First-principles data

Within r2SCAN meta-GGA, a neutral vacant As site (Va_As) (site 1 of 3) in Ca2Pt3CuAs4 (P-4m2, tetragonal) (supercell size: 30 atoms) is found to have a DOS within ~0.4 eV of EF of 0.386 states/eV per atom.
Within MACE-MPA-0 (machine-learned potential), the Pd2Au3In2 (100) surface (C2/m, monoclinic) (film 8.6 angstroms in thickness) is found to have a specific surface energy of 1.0 J m⁻².
A P atom occupying a N lattice site (P_N) in LaNiSiN (P4/nmm, tetragonal) (on 1 of 8 sublattice sites) was studied in AM05+U, where its DOS within ~0.4 eV of EF equals 0.452 states/eV per atom.
Within r2SCAN+SOC, neutral antisite W on the Ru sublattice (W_Ru) (site 2 of 2) in VWRu6 (P-6m2, hexagonal) (supercell size: 24 atoms) is found to have a DOS within ~0.4 eV of EF of 0.952 states/eV per atom.
the GaAl2C (10-10) surface (P63/mmc, hexagonal) (film 13.2 angstroms in thickness) was studied in GAM, where its WF equals 3.8 eV.
Within HSE06 hybrid DFT, a neutral vacant Au site (Va_Au) (next to 8 Au, 1 Fe and 4 Ni) in FeNiAu2 (P4mm, tetragonal) (supercell size: 32 atoms) (remark: doubtful) is found to have a total spin moment per cell of 33.15 μ_B.
Within OFR2, MnFe2ZnN (P4/mmm) is found to have a magnetization M of 1.5 μB per atom.
Within HSE06 hybrid DFT, ordered SrTe1.5Se1.5 (Cm, monoclinic) is found to have a volume of 29 A^3/atom.
Within r2SCAN meta-GGA, the W2Fe3P (10-10) surface (P63/mmc, hexagonal) (film 12.3 angstroms in thickness) is found to have a specific surface energy of 2.9 J m⁻².
A neutral vacant In site (Va_In) in La3InSn3 (P-1, triclinic) (28-atom supercell, referenced to the pure elements) was studied in r2SCAN+SOC (remark: doubtful: it includes the strain energy of another functional's geometry), where its defect formation energy equals 1.0 eV.
The (001) surface of Mn5Co6Si (Immm) (11.9 Å film) was studied in r2SCAN meta-GGA, where its specific surface energy equals 2.7 J m⁻².
Within SevenNet-l3i5 (machine-learned potential), the VWMoRu (110) surface (F-43m, cubic) (film 10.8 angstroms in thickness) is found to have a specific surface energy of 2.3 J m⁻².
Within r2SCAN meta-GGA, the CoPt8 (100) surface (I4/mmm, tetragonal) (film 8.2 angstroms in thickness) is found to have a DOS within ~0.2 eV of EF of 1.172 states/eV per atom, a spin polarisation near the Fermi level of -23.65 % and a largest atomic spin magnetic moment of 2.355 μ_B.
Y3Cu2AgAl3 (P-6, hexagonal) was studied in r2SCAN meta-GGA, where its calculated band-gap energy equals 0.0 eV.
A neutral H interstitial (H_i) in TiPtSe3Te (P3m1, trigonal) (supercell size: 24 atoms) was studied in r2SCAN+D3(BJ), where its maximum atomic displacement in the host lattice equals 0.205 Å.
Within DFT (PBEsol), Ge substituting for Al in Al2SiTe (I-42d) (1 in 16) (remark: doubtful) is found to have a total spin moment per cell of 0.330 μ_B and a largest atomic spin magnetic moment of 0.054 μ_B.
Within HSE06 hybrid DFT, K4Mg4As2BiSb (I4mm, tetragonal) is found to have a conduction-band effective mass of 0.15 mₑ.
Within DFT (PBEsol), CoNiSi4 (Pmmn, orthorhombic) is found to have a volume of 13 A^3/atom.
A neutral B interstitial in La2Ir3CuP4 (P-4m2) (30-atom cell, from the pure elements) was studied in PET-OMAD-S (machine-learned potential), where its defect formation energy equals 1.3 eV.
A S atom occupying an O lattice site (S_O) in Ag2AsOF5 (Imm2, orthorhombic) (on 1 of 4 sublattice sites) was studied in HSE06 hybrid DFT, where its unit-cell edge length a equals 6.340 Å, its b equals 8.020 Å, its cell length c equals 6.690 Å, its avg. dopant–NN distance equals 2.181 Å and its atomic volume change ΔΩ/Ω0 equals 4.720 %.
Neutral antisite Ti on the La sublattice (Ti_La) (site 2 of 3) in La3Ti4O12 (Amm2, orthorhombic) (38-atom supercell, referenced to the pure elements) was studied in r2SCAN+D3(BJ), where its defect formation energy equals 4.3 eV.
Li2YLuS4 (I-4m2, tetragonal) was studied in DFT (PBEsol), where its volume equals 19 A^3/atom.
niggliite (PtSn) was studied in SCAN+rVV10, where its DOS within ~0.4 eV of EF equals 0.326 states/eV per atom.
Au8Sn2SiGeSb4 (C2/m, monoclinic) was studied in optB88-vdW, where its calculated band-gap energy equals 0.0 eV.
the YZnRhGe2 (100) surface (I-4m2, tetragonal) (film 4.0 angstroms in thickness) was studied in HSE06 hybrid DFT (remark: doubtful: it includes the strain energy of another functional's geometry), where its specific surface energy equals 1.3 J m⁻².
Ca2Pd3Sb4 (I4/mmm, tetragonal) was studied in rev-vdW-DF2, where its DOS within ~0.4 eV of EF equals 0.413 states/eV per atom.
Within r2SCAN meta-GGA, neutral antisite Al on the Pd sublattice (Al_Pd) in Ta2PdAl3 (P63/mmc, hexagonal) (supercell size: 36 atoms) is found to have a DOS within ~0.4 eV of EF of 0.327 states/eV per atom.
Within PET-OMat-S+D3(BJ) (machine-learned potential), a neutral vacant Se site (Va_Se) (site 2 of 3) in arsenic triselenide (C2/m, monoclinic) (As-rich case, periodic cell with 30 atoms) (remark: doubtful: the cell's symmetry or starting geometry may have kept it from a lower structure) is found to have a defect formation energy of 1.2 eV.
Within MACE-MPA-0 (machine-learned potential), an In atom occupying a Mg lattice site (In_Mg) in MgYAu2 (Fm-3m, cubic) (on 1 of 8 sublattice sites) is found to have a substitution energy of 0.1 eV.
A Si atom occupying an As lattice site (Si_As) in FrRb2Ag3As2 (R-3m, rhombohedral) (on 1 of 8 sublattice sites) was studied in r2SCAN meta-GGA, where its substitution energy equals 2.3 eV.
the Pt3Au2Cu4 (100) surface (C2/m, monoclinic) (film 8.0 angstroms in thickness) was studied in HSE12s+SOC, where its DOS within ~0.2 eV of EF equals 0.298 states/eV per atom.
Within DFT (PBEsol), a Zr atom occupying an Er lattice site (Zr_Er) in RbErO2 (R-3m, rhombohedral) (on 1 of 7 sublattice sites) is found to have a unit-cell edge length a of 3.424 Å, a cell length c of 19.28 Å, a ⟨d⟩ from the doped site to its 6 NNs of 2.144 Å and an atomic volume change ΔΩ/Ω0 of -0.787 %.